The reaction Se-Se + HCl → Se-Cl + H-Se of one molecule with one Se-Se bond in GeSe2 with an amorphous structure (at one 2.34 Å bond picked for a low transition state and for a low product, with the attacked Se bonded to 1 Se and 1 Ge, and the leaving Se to 1 Se and 1 Ge at an angle of 101° to the bond, with the molecule beside it, before it reacts) was studied in r²SCAN+rVV10 (remark: a learned potential made the glass), where its net Bader charge of the selenium atom under attack equals -0.21 e, its atoms-in-molecules (AIM) net charge of the leaving selenium equals -0.21 e, its Bader charge on the Cl atom of the molecule equals -0.40 e and its QTAIM charge of the transferred H atom equals 0.32 e.